DFT results

| Compound | Symmetry | System | Functional | Remark | Density of states within about 0.4 eV of the Fermi level [states/eV per atom] |
|---|---|---|---|---|---|
| CuBa2HgO4 | No. 123 | - | WC | - | 0.100 |
| Al2Ni | No. 164 | neutral H at an interstitial site, 27-atom cell | DFT-LDA | - | 0.410 |
| NbTa5N6 | No. 25 | O substituting for N (site 3 of 4), 1 in 12 | r2SCAN meta-GGA | - | 0.128 |
| In3YN4 | No. 47 | Pb substituting for In (site 1 of 2), 16.7% Pb | RPBE | doubtful: the average over energy may be far from the value at the Fermi level itself, and can even change the other way | 0.176 |
| PtIrSi2 | No. 11 | neutral Pt on the Ir site, 32-atom cell | LAK | - | 0.141 |
| PbSrGe2O6 | No. 123 | neutral Ge-site vacancy, 30-atom cell | vdW-DF-cx | doubtful: the average over energy may be far from the value at the Fermi level itself, and can even change the other way | 0.077 |
| PdCoTe4 | No. 10 | under -1.6% of biaxial strain in the (001) plane ({10-10} on the underlying hexagonal axes) | DFT (PBE) | - | 0.424 |
| rock-salt NbC | Fm-3m | Mo substituting for Nb, 1 in 16 | DFT (PBEsol) | - | 0.369 |
| Ga2Al3 | C2/m | - | PBE+D3 | doubtful | 0.371 |
| ordered InP0.5As0.5 | No. 166 | Si substituting for As, 25% Si | DFT-LDA | - | 0.462 |
| Ta2NbTi2C5 | No. 160 | P substituting for C (site 3 of 5), 20% P | DFT-LDA | - | 0.433 |
| PtIrMo6 | No. 200 | Pb substituting for Pt, 1 in 4 | r2SCAN meta-GGA | doubtful: the average over energy may be far from the value at the Fermi level itself, and can even change the other way | 0.987 |